First-principles data

formula	symmetry	case	theory	a [angstrom]	lattice parameter c [angstrom]	mean distance between the dopant and its 13 nearest neighbours [angstrom]	volume change per atom [%]
Fe₆Co₆PtNi	P4mm	point defect Ru(Co) (site 4 of 6), dopant: Ru, 8.33%	PBE	2.844	20.63	2.704	1.045